Computed values

Y6Mg5Ga [No. 65] was studied in r2SCAN meta-GGA, where its colour CIELAB (L*) equals 78, its colour CIELAB (a*) equals 1, its colour CIELAB (b*) equals 1 and its colour CIELAB (C*) equals 2. Within r2SCAN meta-GGA, HfFe4B2 [No. 136] is found to have a colour CIELAB (L*) of 79, a colour CIELAB (a*) of 0.00, a colour CIELAB (b*) of 5 and a colour CIELAB (C*) of 5. Within r2SCAN+rVV10, La6Ga2ON [Fm-3m] is found to have a colour CIELAB (L*) of 81, a colour CIELAB (a*) of 5, a colour CIELAB (b*) of 1 and a colour CIELAB (C*) of 5. Sc4Pt3Au [R-3m] was studied in r2SCAN meta-GGA, where its colour CIELAB (L*) equals 73, its colour CIELAB (a*) equals 4, its colour CIELAB (b*) equals 36 and its colour CIELAB (C*) equals 36. Within r2SCAN meta-GGA, Pd2Pt3Au [No. 12] is found to have a colour CIELAB (L*) of 88, a colour CIELAB (a*) of 0.00, a colour CIELAB (b*) of 5 and a colour CIELAB (C*) of 5. Within r2SCAN meta-GGA, ZrPd8 [No. 139] is found to have a colour CIELAB (L*) of 79, a colour CIELAB (a*) of 0.00, a colour CIELAB (b*) of 2 and a colour CIELAB (C*) of 2. Hf2MoCo [P4/mmm] was studied in r2SCAN meta-GGA, where its colour CIELAB (L*) equals 76, its colour CIELAB (a*) equals -1, its colour CIELAB (b*) equals 3 and its colour CIELAB (C*) equals 3. Ca3Ag2In9 [Immm] was studied in r2SCAN meta-GGA, where its colour CIELAB (L*) equals 84, its colour CIELAB (a*) equals 0.00, its colour CIELAB (b*) equals -1 and its colour CIELAB (C*) equals 1.